formula & symmetry & functional & screening parameter μ [Å⁻¹] \\
\hline
Hg$_{2}$CdS$_{3}$ & C2 & a fit to the RPA's screening (on r2SCAN's bands) & 1.26 \\
Ca$_{2}$BeN$_{2}$ & I4/mmm & a fit to the RPA's screening (on r2SCAN's bands) & 1.33 \\